First-principles data

compound  system  theory  remark  adsorption energy before reaction (negative if bound) [eV]  reaction energy (from the separated reactants to the separated products) [eV]  reaction energy (from the separated reactants to the adsorbed products, before desorption) [eV]  desorption energy of the gaseous product [eV]
Si(110):H  reaction GeH3(g) + H* → GeH4(g) (abstraction by a radical) at a surface Si atom, lateral cell area of 1.25 nm²  rev-vdW-DF2//r2SCAN+rVV10  not checked against measurements  -0.21  -0.26  -0.43  0.16